Simulation summary

Formula, System, Theory, Result
gas-phase Mo(N(CH3)2)4/SiH2Cl2 silylation transition state leading to Mo(N(CH3)2)3(SiHCl2) + HN(CH3)2, elementary reaction 2 of 2 in the spin-singlet route, ωB97X-D3(BJ), H-N bond distance (bond that forms during the reaction) 1.07 Å; Mayer bond order (MBO) of the H–N bond created during the reaction 0.74
transition state of the gas-phase protolysis W((CH3)3CN)2(N(CH3)2)2 + CH3OH → W((CH3)3CN)2(N(CH3)2)(CH3O) + HN(CH3)2, reaction path with 2S+1 = 1, ωB97X-D3(BJ), bond-forming H···N distance 1.40 Å; MBO(H···N) for the bond being formed 0.33
the transition state of the gas-phase protolysis Ru(Me-amd)2(CO)2 + (CH3)3CNH2 → Ru((CH3)3CNH)(Me-amd)(CO)2 + HMe-amd, "singlet path; HMe-amd: N,N'-dimethylacetamidine, Me-amd: N,N'-dimethylacetamidinate", ωB97X-D3(BJ), bond-forming H···N distance 1.17 Å; MBO(H···N) for the bond being formed 0.62
the transition state of the gas-phase reaction MoO2(acac)2 + cyclo[NHSiH2NHSiH2] → MoO(cyclo[NSiH2NHSiH2])(acac)2(OH), singlet path; second reactant: a molecular model of a silazane ring of two Si; surface modeled: silicon nitride; acac: acetylacetonate, ωB97X-D3(BJ), breaking H–N bond length 1.30 Å; Mayer bond index of the breaking H···N bond 0.37; bond-forming Mo···N distance 2.20 Å; MBO(Mo···N) for the bond being formed 0.66; bond-forming H···O distance 1.18 Å; MBO(H···O) for the bond being formed 0.53